1. amorphous HfO2 film with TiN(001) top and bottom electrodes and 5.2 × 10¹⁴ cm⁻² of extra oxygen, N atom (bonded to 6 Ti at 2.11 to 2.14 Å; 3.5 Å from the defect's centre; 4.3 Å into the electrode from the electrode's outer plane) at interstitial H (3.2 Å into the electrode from the electrode's outer plane) in a stack: LAK ΔSCF on r2SCAN geometries (remark: atoms' shifts narrowly missed their lab check; one small model of the interface; the stack has a lower, rebuilt form) core-level N 1s binding energy (from the Fermi level, calibrated to one measured line) 397.15 eV, core-level N 1s binding-energy shift (relative to the mean line inside the electrode without the defect) -0.09 eV